| Crystal | Symmetry | Functional | Remark | Enthalpy of formation [eV atom⁻¹] |
|---|---|---|---|---|
| monoclinic Al5GaP2As4 | C2 | DFT (PBEsol) | - | -0.23 |
| LiCuGa2Se4 | I-42m | hybrid DFT (HSE06) | - | -0.82 |
| Rb2CuAuCl6 | I4/mmm | hybrid DFT (HSE06) | - | -1.16 |
| IrRhCoAl3 | P4mm | hybrid DFT (HSE06) | doubtful: it includes the strain energy of another functional's geometry | -1.04 |
| CsKAs3 | Fmmm | DFT (r2SCAN) | - | -0.57 |
| cubic Ca4PoTe3 | Pm-3m | PET-MAD-S 1.6 (machine-learned potential) | - | -1.86 |
| monoclinic ordered ZnS0.625Te0.375 | Cm | DFT (LDA) | doubtful: it includes the strain energy of another functional's geometry | -0.64 |
| monoclinic Hf3Te2Se4 | Pm | MACE-MPA-0 (machine-learned potential) | doubtful: it includes the strain energy of another functional's geometry | -1.18 |